Relaxed structures from a DFT study of these cases, among others:
- the reaction HF(g) → HF(surface, split or whole) on initially bare tetragonal SrTiO3(001), TiO2-ended, after adsorbing 0.8 HF per nm²
- the reaction HF(g) → HF(surface, split or whole) on initially bare tetragonal SrTiO3(001), TiO2-ended, after adsorbing 2.5 HF per nm²
- the removal of one surface atom as SrF2(g) on initially bare tetragonal SrTiO3(001), TiO2-ended, after adsorbing 2.5 HF per nm²
- the removal of one surface atom as H2O(g) on initially bare tetragonal SrTiO3(001), TiO2-ended, after adsorbing 2.5 HF per nm²
- the reaction HF(g) → HF(surface, split or whole) on initially bare tetragonal SrTiO3(001), TiO2-ended, after adsorbing 5.0 HF per nm²
- the removal of one surface atom as SrF2(g) on initially bare tetragonal SrTiO3(001), TiO2-ended, after adsorbing 5.0 HF per nm²
- the removal of one surface atom as TiF4(g) on initially bare tetragonal SrTiO3(001), TiO2-ended, after adsorbing 5.0 HF per nm²
- the removal of one surface atom as H2O(g) on initially bare tetragonal SrTiO3(001), TiO2-ended, after adsorbing 5.0 HF per nm²

They can include metastable forms and reference structures, such as a clean host or a free molecule. Learned potentials proposed many of the starting structures, and made any amorphous part.

The surface at one coverage (FHO64Sr16Ti24), relaxed in r2SCAN+rVV10 with the first 40 atoms held:
106
Lattice="11.0046 0 0 0 11.0046 0 0 0 27" pbc="T T F"
O 1.368 1.44 2.019
O 4.113 1.425 2.011
O 6.871 1.44 2.019
O 9.615 1.425 2.011
O 1.376 4.192 2.007
O 4.133 4.176 2
O 6.878 4.192 2.007
O 9.636 4.176 2
O 1.368 6.943 2.019
O 4.113 6.928 2.011
O 6.871 6.943 2.019
O 9.615 6.928 2.011
O 1.376 9.694 2.007
O 4.133 9.679 2
O 6.878 9.694 2.007
O 9.636 9.679 2
Ti 2.747 2.672 2.094
Ti 8.249 2.672 2.094
Ti 5.495 5.42 2.092
Ti 10.997 5.42 2.092
Ti 2.747 8.175 2.094
Ti 8.249 8.175 2.094
Ti 5.495 10.922 2.092
Ti 10.997 10.922 2.092
Sr -0.001 2.709 3.84
Sr 5.502 2.709 3.84
Sr 2.739 5.46 3.839
Sr 8.241 5.46 3.839
Sr -0.001 8.211 3.84
Sr 5.502 8.211 3.84
Sr 2.739 10.963 3.839
Sr 8.241 10.963 3.839
O 5.492 0.015 3.94
O 10.994 0.015 3.94
O 2.755 2.787 3.94
O 8.258 2.787 3.94
O 5.492 5.518 3.94
O 10.994 5.518 3.94
O 2.755 8.29 3.94
O 8.258 8.29 3.94
O 1.472 1.321 5.888
O 6.966 1.312 5.881
O 4.211 1.518 5.934
O 9.722 1.508 5.894
Ti 2.745 2.695 5.889
Ti 8.249 2.669 5.891
O 1.278 4.062 5.851
O 6.774 4.054 5.888
O 4.019 4.261 5.893
O 9.53 4.253 5.929
Ti 5.508 5.432 5.882
Ti 10.982 5.432 5.891
O 1.476 6.812 5.884
O 6.957 6.793 5.885
O 4.217 7.008 5.912
O 9.745 6.98 5.933
Ti 2.752 8.18 5.888
O 1.278 9.567 5.891
O 6.763 9.568 5.885
O 4.014 9.766 5.899
O 9.537 9.761 5.901
Ti 5.488 10.921 5.886
Ti 10.993 10.925 5.889
Ti 8.254 8.184 5.984
O 0.031 0.05 7.836
O 5.503 0.025 7.844
O 8.232 2.767 7.848
O 5.488 5.492 7.849
O 2.734 8.276 7.85
O 8.232 8.275 7.814
Sr 5.508 2.719 7.917
Sr 10.977 2.707 7.888
O 2.68 2.868 7.88
O 0.125 5.44 7.882
Sr 2.767 5.492 7.859
Sr 8.213 5.508 7.936
Sr 5.535 8.203 7.94
Sr 10.961 8.234 7.937
Sr 8.248 10.921 7.931
Sr 2.732 10.955 7.91
O 4.11 1.404 9.741
Ti 2.773 2.635 9.711
Ti 8.239 2.651 9.686
Ti 5.503 5.419 9.695
Ti 10.87 5.539 9.704
O 6.87 6.924 9.732
O 9.628 6.87 9.677
Ti 2.744 8.178 9.689
O 6.888 9.675 9.731
O 9.668 9.658 9.691
Ti 5.494 10.922 9.676
Ti 10.982 10.916 9.685
O 6.86 1.428 9.782
O 9.599 1.397 9.759
O 1.347 1.513 9.779
O 9.719 4.128 9.758
O 4.137 4.174 9.815
O 6.903 4.19 9.781
O 1.38 6.935 9.814
O 4.113 6.918 9.77
O 1.399 9.719 9.775
O 4.154 9.672 9.775
Ti 8.157 8.22 9.999
O 1.515 4.297 10.232
H 2.166 4.941 10.549
F 8.288 8.259 11.77

The surface at one coverage (F3H3O64Sr16Ti24), relaxed in r2SCAN+rVV10 with the first 40 atoms held:
110
Lattice="11.0046 0 0 0 11.0046 0 0 0 27" pbc="T T F"
O 1.368 1.44 2.019
O 4.113 1.425 2.011
O 6.871 1.44 2.019
O 9.615 1.425 2.011
O 1.376 4.192 2.007
O 4.133 4.176 2
O 6.878 4.192 2.007
O 9.636 4.176 2
O 1.368 6.943 2.019
O 4.113 6.928 2.011
O 6.871 6.943 2.019
O 9.615 6.928 2.011
O 1.376 9.694 2.007
O 4.133 9.679 2
O 6.878 9.694 2.007
O 9.636 9.679 2
Ti 2.747 2.672 2.094
Ti 8.249 2.672 2.094
Ti 5.495 5.42 2.092
Ti 10.997 5.42 2.092
Ti 2.747 8.175 2.094
Ti 8.249 8.175 2.094
Ti 5.495 10.922 2.092
Ti 10.997 10.922 2.092
Sr -0.001 2.709 3.84
Sr 5.502 2.709 3.84
Sr 2.739 5.46 3.839
Sr 8.241 5.46 3.839
Sr -0.001 8.211 3.84
Sr 5.502 8.211 3.84
Sr 2.739 10.963 3.839
Sr 8.241 10.963 3.839
O 5.492 0.015 3.94
O 10.994 0.015 3.94
O 2.755 2.787 3.94
O 8.258 2.787 3.94
O 5.492 5.518 3.94
O 10.994 5.518 3.94
O 2.755 8.29 3.94
O 8.258 8.29 3.94
O 1.449 1.285 5.892
O 6.966 1.315 5.853
O 4.231 1.476 5.895
O 9.707 1.492 5.873
Ti 8.267 2.708 5.869
O 1.273 4.043 5.911
O 6.789 4.062 5.938
O 4.041 4.244 5.926
O 9.508 4.226 5.929
Ti 5.475 5.46 5.874
O 1.457 6.801 5.894
O 6.968 6.821 5.876
O 4.233 6.985 5.882
O 9.703 6.999 5.9
Ti 8.261 8.203 5.865
O 1.266 9.57 5.941
O 6.797 9.576 5.908
O 9.529 9.742 5.895
O 4.053 9.752 5.932
Ti 0.008 10.954 5.88
Ti 5.485 10.974 5.859
Ti 2.736 2.707 5.977
Ti 0 5.456 5.979
Ti 2.75 8.19 5.983
O 2.748 2.705 7.834
O 5.525 5.546 7.843
O 2.764 8.233 7.833
Sr 8.262 10.983 7.787
Sr 2.784 0.006 7.899
O 5.579 0.052 7.864
O 10.876 0.075 7.865
O 8.248 2.62 7.888
Sr 0.053 2.762 7.884
Sr 5.446 2.772 7.864
Sr 2.716 5.493 7.937
Sr 8.245 5.52 7.855
O 10.964 5.515 7.85
Sr 0.035 8.195 7.92
Sr 5.481 8.262 7.86
O 8.229 8.255 7.862
F 1.376 4.148 9.559
F 1.335 6.846 9.626
O 1.37 9.616 9.648
Ti 5.593 0.033 9.68
O 1.272 1.371 9.734
Ti 8.14 2.827 9.691
O 9.634 3.999 9.708
O 4.124 4.103 9.715
O 6.876 4.108 9.74
Ti 5.489 5.61 9.668
O 4.083 6.85 9.717
Ti 8.254 8.326 9.685
O 4.161 9.629 9.727
Ti 0.136 10.968 9.679
O 4.132 1.32 9.771
O 9.553 6.82 9.803
O 6.827 6.86 9.802
O 6.872 9.625 9.802
O 9.603 9.57 9.8
O 6.876 1.356 9.891
Ti 2.938 2.711 9.974
Ti 10.76 5.479 9.965
Ti 2.907 8.363 9.951
O 9.499 1.212 10.197
H 8.864 0.564 10.537
O 0.208 5.342 11.698
F 2.679 8.248 11.708
O 2.566 2.875 11.757
H 1 4.884 12.009
H 1.935 2.279 12.17

The surface at one coverage (F6H6O64Sr16Ti24), relaxed in r2SCAN+rVV10 with the first 40 atoms held:
116
Lattice="11.0046 0 0 0 11.0046 0 0 0 27" pbc="T T F"
O 1.368 1.44 2.019
O 4.113 1.425 2.011
O 6.871 1.44 2.019
O 9.615 1.425 2.011
O 1.376 4.192 2.007
O 4.133 4.176 2
O 6.878 4.192 2.007
O 9.636 4.176 2
O 1.368 6.943 2.019
O 4.113 6.928 2.011
O 6.871 6.943 2.019
O 9.615 6.928 2.011
O 1.376 9.694 2.007
O 4.133 9.679 2
O 6.878 9.694 2.007
O 9.636 9.679 2
Ti 2.747 2.672 2.094
Ti 8.249 2.672 2.094
Ti 5.495 5.42 2.092
Ti 10.997 5.42 2.092
Ti 2.747 8.175 2.094
Ti 8.249 8.175 2.094
Ti 5.495 10.922 2.092
Ti 10.997 10.922 2.092
Sr -0.001 2.709 3.84
Sr 5.502 2.709 3.84
Sr 2.739 5.46 3.839
Sr 8.241 5.46 3.839
Sr -0.001 8.211 3.84
Sr 5.502 8.211 3.84
Sr 2.739 10.963 3.839
Sr 8.241 10.963 3.839
O 5.492 0.015 3.94
O 10.994 0.015 3.94
O 2.755 2.787 3.94
O 8.258 2.787 3.94
O 5.492 5.518 3.94
O 10.994 5.518 3.94
O 2.755 8.29 3.94
O 8.258 8.29 3.94
Ti 5.491 10.957 5.847
Ti 10.993 10.959 5.847
O 1.438 1.326 5.879
O 6.941 1.326 5.879
O 4.2 1.461 5.853
O 9.702 1.46 5.853
Ti 2.751 2.707 5.907
Ti 8.251 2.706 5.907
O 1.316 4.072 5.947
O 6.819 4.072 5.947
O 4.047 4.199 5.927
O 9.55 4.199 5.927
Ti 5.479 5.47 5.948
Ti 10.981 5.467 5.948
O 1.436 6.835 5.888
O 6.938 6.835 5.888
O 4.191 6.967 5.859
O 9.694 6.967 5.859
O 1.304 9.605 5.935
O 6.806 9.605 5.935
O 4.069 9.729 5.907
O 9.571 9.728 5.907
Ti 2.752 8.19 5.956
Ti 8.257 8.19 5.956
Sr 5.495 2.755 7.819
Sr 10.998 2.755 7.818
Sr 2.707 5.52 7.849
Sr 8.209 5.52 7.849
O 5.45 5.566 7.828
O 10.953 5.567 7.828
O 2.78 8.25 7.842
O 8.283 8.25 7.842
Sr 2.766 10.953 7.798
Sr 8.268 10.953 7.798
O 5.453 0.097 7.859
O 10.955 0.097 7.859
O 2.791 2.623 7.873
O 8.293 2.622 7.873
Sr 0.007 8.206 7.871
Sr 5.509 8.206 7.869
F 1.343 4.141 9.415
F 6.845 4.141 9.415
F 1.351 6.87 9.598
F 6.853 6.87 9.597
O 1.365 9.656 9.65
O 6.867 9.656 9.65
O 4.094 4.105 9.682
O 9.596 4.105 9.681
Ti 0.091 10.999 9.654
Ti 5.593 10.999 9.654
O 1.305 1.42 9.8
O 6.808 1.42 9.801
Ti 2.819 2.566 9.772
Ti 8.321 2.566 9.772
Ti 5.242 5.483 9.847
Ti 10.744 5.483 9.846
O 4.091 6.874 9.757
O 9.593 6.874 9.757
O 4.146 9.646 9.768
O 9.648 9.646 9.768
O 4.082 1.339 9.902
O 9.585 1.339 9.902
Ti 2.855 8.406 9.92
Ti 8.358 8.406 9.92
O 0.368 5.25 11.621
O 5.874 5.253 11.62
O 2.371 3.356 11.716
O 7.874 3.357 11.716
H 1.618 4.017 11.702
H 7.121 4.017 11.703
F 2.563 8.169 11.671
F 8.065 8.168 11.671
H 3.13 3.84 12.068
H 8.633 3.839 12.067
H 0.705 6.045 12.053
H 6.211 6.048 12.051

The surface at one coverage (F9H9O64Sr16Ti24), relaxed in r2SCAN+rVV10 with the first 40 atoms held:
122
Lattice="11.0046 0 0 0 11.0046 0 0 0 27" pbc="T T F"
O 1.368 1.44 2.019
O 4.113 1.425 2.011
O 6.871 1.44 2.019
O 9.615 1.425 2.011
O 1.376 4.192 2.007
O 4.133 4.176 2
O 6.878 4.192 2.007
O 9.636 4.176 2
O 1.368 6.943 2.019
O 4.113 6.928 2.011
O 6.871 6.943 2.019
O 9.615 6.928 2.011
O 1.376 9.694 2.007
O 4.133 9.679 2
O 6.878 9.694 2.007
O 9.636 9.679 2
Ti 2.747 2.672 2.094
Ti 8.249 2.672 2.094
Ti 5.495 5.42 2.092
Ti 10.997 5.42 2.092
Ti 2.747 8.175 2.094
Ti 8.249 8.175 2.094
Ti 5.495 10.922 2.092
Ti 10.997 10.922 2.092
Sr -0.001 2.709 3.84
Sr 5.502 2.709 3.84
Sr 2.739 5.46 3.839
Sr 8.241 5.46 3.839
Sr -0.001 8.211 3.84
Sr 5.502 8.211 3.84
Sr 2.739 10.963 3.839
Sr 8.241 10.963 3.839
O 5.492 0.015 3.94
O 10.994 0.015 3.94
O 2.755 2.787 3.94
O 8.258 2.787 3.94
O 5.492 5.518 3.94
O 10.994 5.518 3.94
O 2.755 8.29 3.94
O 8.258 8.29 3.94
O 4.177 1.439 5.837
O 9.671 6.932 5.846
O 1.407 1.352 5.894
O 6.919 1.352 5.872
O 9.667 1.435 5.859
Ti 2.754 2.706 5.941
Ti 8.243 2.695 5.89
O 1.323 4.11 5.944
O 6.842 4.104 5.923
O 4.074 4.196 5.899
O 9.587 4.184 5.932
Ti 5.474 5.473 5.933
Ti 10.993 5.46 5.886
O 1.408 6.847 5.866
O 6.923 6.862 5.902
O 4.176 6.95 5.856
Ti 2.744 8.205 5.941
Ti 8.264 8.199 5.924
O 1.332 9.608 5.924
O 4.083 9.696 5.934
O 9.583 9.686 5.899
Ti 5.478 10.969 5.894
Ti 10.992 10.959 5.925
O 6.835 9.612 5.954
Sr 2.721 0.008 7.823
O 5.457 0.115 7.842
Sr 0.006 2.68 7.801
O 2.814 2.701 7.833
O 8.269 2.683 7.845
Sr 5.474 2.776 7.79
Sr 2.721 5.521 7.827
O 5.453 5.548 7.838
Sr 8.224 5.468 7.783
Sr 0.053 8.223 7.825
O 2.734 8.177 7.841
Sr 5.475 8.24 7.807
Sr 8.254 10.956 7.797
O 10.953 0.036 7.861
O 10.967 5.618 7.856
O 8.352 8.202 7.868
F 6.858 4.123 9.441
F 6.87 9.609 9.429
O 1.37 4.117 9.548
F 6.886 6.878 9.516
F 1.375 1.385 9.578
O 4.137 9.639 9.613
Ti 5.397 0.185 9.725
O 6.869 1.35 9.743
Ti 8.308 2.556 9.732
O 4.131 4.127 9.737
O 9.607 4.133 9.668
Ti 10.897 5.334 9.717
O 1.365 9.634 9.658
O 4.086 1.371 9.803
O 9.636 1.401 9.77
F 1.386 6.863 9.754
O 4.141 6.886 9.771
Ti 8.457 8.197 9.824
O 9.614 9.634 9.767
Ti 2.769 2.903 9.878
Ti 5.311 5.543 9.857
O 9.648 6.877 9.859
Ti 2.859 8.422 9.89
Ti 10.987 10.847 9.86
F 7.719 8.371 11.519
F 0.127 0.271 11.634
F 2.493 2.796 11.65
O 6.04 5.405 11.582
O 7.883 3.205 11.692
F 2.839 8.348 11.693
H 6.468 9.742 11.692
O 5.736 10.396 11.704
H 7.317 4.012 11.754
O 0.224 5.235 11.82
H 6.364 6.216 11.993
H 4.954 9.903 11.993
H 10.758 1.961 12.099
H 0.129 4.292 12.114
H 1.108 5.529 12.072
H 8.682 3.285 12.244
O 10.502 2.767 12.598
H 10.79 2.574 13.496

The surface at one coverage (F12H12O64Sr16Ti24), relaxed in r2SCAN+rVV10 with the first 40 atoms held:
128
Lattice="11.0046 0 0 0 11.0046 0 0 0 27" pbc="T T F"
O 1.368 1.44 2.019
O 4.113 1.425 2.011
O 6.871 1.44 2.019
O 9.615 1.425 2.011
O 1.376 4.192 2.007
O 4.133 4.176 2
O 6.878 4.192 2.007
O 9.636 4.176 2
O 1.368 6.943 2.019
O 4.113 6.928 2.011
O 6.871 6.943 2.019
O 9.615 6.928 2.011
O 1.376 9.694 2.007
O 4.133 9.679 2
O 6.878 9.694 2.007
O 9.636 9.679 2
Ti 2.747 2.672 2.094
Ti 8.249 2.672 2.094
Ti 5.495 5.42 2.092
Ti 10.997 5.42 2.092
Ti 2.747 8.175 2.094
Ti 8.249 8.175 2.094
Ti 5.495 10.922 2.092
Ti 10.997 10.922 2.092
Sr -0.001 2.709 3.84
Sr 5.502 2.709 3.84
Sr 2.739 5.46 3.839
Sr 8.241 5.46 3.839
Sr -0.001 8.211 3.84
Sr 5.502 8.211 3.84
Sr 2.739 10.963 3.839
Sr 8.241 10.963 3.839
O 5.492 0.015 3.94
O 10.994 0.015 3.94
O 2.755 2.787 3.94
O 8.258 2.787 3.94
O 5.492 5.518 3.94
O 10.994 5.518 3.94
O 2.755 8.29 3.94
O 8.258 8.29 3.94
O 1.423 1.338 5.857
O 6.924 1.338 5.905
O 4.18 1.446 5.864
O 9.677 1.451 5.883
Ti 2.748 2.692 5.917
Ti 8.246 2.719 5.922
O 1.309 4.093 5.929
O 6.817 4.086 5.889
O 4.072 4.203 5.916
O 9.561 4.211 5.905
Ti 5.506 5.464 5.91
Ti 10.981 5.459 5.918
O 1.428 6.839 5.895
O 6.931 6.841 5.857
O 4.182 6.947 5.911
O 9.688 6.96 5.874
Ti 2.755 8.214 5.923
Ti 8.257 8.205 5.916
O 1.316 9.59 5.886
O 6.823 9.595 5.943
O 4.068 9.698 5.89
O 9.563 9.697 5.927
Ti 0.004 10.966 5.916
Ti 5.492 10.953 5.919
Sr 2.751 5.467 7.745
O 0.017 0.039 7.824
Sr 8.311 0.039 7.774
O 2.762 2.7 7.827
Sr 5.457 2.736 7.775
Sr 10.979 2.707 7.802
O 8.267 2.763 7.846
O 5.566 5.534 7.847
Sr 0.017 8.251 7.784
O 2.736 8.283 7.845
Sr 2.754 10.977 7.817
O 5.421 0.033 7.859
Sr 8.212 5.514 7.863
O 10.954 5.553 7.865
Sr 5.513 8.199 7.852
O 8.239 8.161 7.864
O 6.825 1.407 9.65
F 9.61 1.394 9.601
O 1.364 4.147 9.632
O 4.126 4.058 9.601
F 9.631 4.129 9.587
O 4.061 6.842 9.631
F 4.163 9.602 9.624
O 9.675 9.628 9.603
O 6.92 9.695 9.618
F 4.069 1.308 9.685
O 1.361 1.409 9.664
O 6.892 4.138 9.735
F 9.603 6.845 9.684
O 1.321 6.91 9.707
O 1.435 9.665 9.705
Ti 5.688 0.012 9.793
Ti 2.589 2.767 9.816
Ti 8.049 2.809 9.823
Ti 5.303 5.384 9.795
Ti 0.17 5.508 9.806
O 6.859 6.924 9.82
Ti 2.733 8.098 9.828
Ti 8.31 8.471 9.791
Ti 0.171 10.902 9.819
H 6.792 6.949 10.787
F 10.893 0.105 11.643
F 2.811 2.752 11.641
F 10.839 5.425 11.599
F 8.271 8.218 11.622
F 2.843 8.342 11.645
F 5.382 10.969 11.605
O 8.423 2.709 11.668
F 5.513 5.524 11.651
H 9.08 2.093 12.012
H 7.758 3.685 12.595
H 6.541 4.771 12.612
H 2.167 9.428 12.629
H 4.319 0.505 12.708
H 3.256 1.647 12.719
H 1.035 10.529 12.659
H 9.741 5.946 12.781
H 8.669 7.049 12.825
O 7.307 4.43 13.142
H 2.68 0.03 13.19
O 3.556 0.854 13.226
H 8.02 5.243 13.222
O 1.819 10.19 13.151
O 8.96 6.241 13.289

The surface at one coverage (F18H18O64Sr16Ti24), relaxed in r2SCAN+rVV10 with the first 40 atoms held:
140
Lattice="11.0046 0 0 0 11.0046 0 0 0 27" pbc="T T F"
O 1.368 1.44 2.019
O 4.113 1.425 2.011
O 6.871 1.44 2.019
O 9.615 1.425 2.011
O 1.376 4.192 2.007
O 4.133 4.176 2
O 6.878 4.192 2.007
O 9.636 4.176 2
O 1.368 6.943 2.019
O 4.113 6.928 2.011
O 6.871 6.943 2.019
O 9.615 6.928 2.011
O 1.376 9.694 2.007
O 4.133 9.679 2
O 6.878 9.694 2.007
O 9.636 9.679 2
Ti 2.747 2.672 2.094
Ti 8.249 2.672 2.094
Ti 5.495 5.42 2.092
Ti 10.997 5.42 2.092
Ti 2.747 8.175 2.094
Ti 8.249 8.175 2.094
Ti 5.495 10.922 2.092
Ti 10.997 10.922 2.092
Sr -0.001 2.709 3.84
Sr 5.502 2.709 3.84
Sr 2.739 5.46 3.839
Sr 8.241 5.46 3.839
Sr -0.001 8.211 3.84
Sr 5.502 8.211 3.84
Sr 2.739 10.963 3.839
Sr 8.241 10.963 3.839
O 5.492 0.015 3.94
O 10.994 0.015 3.94
O 2.755 2.787 3.94
O 8.258 2.787 3.94
O 5.492 5.518 3.94
O 10.994 5.518 3.94
O 2.755 8.29 3.94
O 8.258 8.29 3.94
O 9.562 1.345 5.837
O 1.399 1.364 5.822
O 9.602 4.16 5.839
O 9.561 6.848 5.835
O 1.399 6.866 5.823
O 1.423 9.686 5.848
O 9.602 9.662 5.84
O 4.117 1.381 5.92
O 6.849 1.437 5.918
Ti 2.655 2.675 5.913
Ti 8.329 2.692 5.895
O 4.15 4.149 5.925
O 1.423 4.183 5.853
O 6.888 4.191 5.9
Ti 10.998 5.412 5.923
Ti 5.487 5.462 5.875
O 4.116 6.885 5.928
O 6.848 6.941 5.917
Ti 2.655 8.177 5.913
Ti 8.328 8.194 5.894
O 4.151 9.65 5.925
O 6.889 9.693 5.904
Ti 10.999 10.913 5.919
Ti 5.487 10.965 5.874
Sr 5.497 2.779 7.708
Sr 2.701 5.429 7.739
Sr 8.274 5.48 7.674
Sr 5.496 8.281 7.71
Sr 2.702 10.933 7.735
Sr 8.274 10.98 7.676
O 10.986 0.048 7.829
O 10.979 5.557 7.831
O 2.847 2.747 7.874
O 8.156 2.798 7.896
O 5.54 5.483 7.934
O 2.834 8.263 7.878
O 8.16 8.294 7.901
O 5.536 10.988 7.935
F 1.23 3.996 9.516
Ti 0.014 0.172 9.646
F 9.38 4.371 9.6
F 1.207 9.492 9.561
F 9.389 9.868 9.599
Ti 2.741 2.589 9.719
Ti 8.313 2.621 9.717
F 3.896 4.343 9.726
Ti 0.016 5.67 9.653
Ti 2.742 8.091 9.721
Ti 8.313 8.12 9.722
F 3.892 9.85 9.726
Ti 5.561 0.202 9.789
O 1.547 1.197 9.799
O 7.087 1.201 9.77
O 4.292 1.587 9.782
Ti 5.56 5.701 9.791
O 1.542 6.706 9.806
O 7.086 6.701 9.776
O 4.288 7.085 9.771
O 9.818 1.563 9.857
O 6.573 3.867 9.906
O 9.816 7.057 9.878
O 6.577 9.372 9.902
H 6.206 3.522 10.732
H 6.232 9.049 10.747
F 11.001 5.103 11.481
F 10.961 10.667 11.499
F 2.426 3.026 11.569
F 8.507 3.031 11.609
F 2.453 8.534 11.575
F 8.507 8.549 11.611
F 5.449 5.485 11.692
F 5.458 10.983 11.692
Sr 10.982 2.592 12.128
Sr 10.988 8.149 12.105
H 8.117 4.448 12.442
H 2.812 4.453 12.429
H 2.859 9.924 12.43
H 3.93 5.524 12.541
H 6.984 5.522 12.538
H 8.138 9.982 12.475
H 3.983 11.003 12.521
H 7.018 0.05 12.583
O 3.153 10.704 12.944
O 3.097 5.227 12.951
O 7.817 5.229 12.951
O 7.845 10.754 12.997
H 2.231 0.532 13.203
H 2.149 6.1 13.24
H 8.762 6.087 13.211
H 8.805 0.635 13.317
F 1.396 1.146 13.502
F 1.372 6.742 13.52
F 9.581 6.692 13.495
F 9.566 1.271 13.608
H 10.73 5.136 13.904
H 0.324 10.641 13.937
O 10.787 4.178 14.056
O 0.19 9.687 14.068
H 10.442 4.021 14.937
H 0.487 9.489 14.959
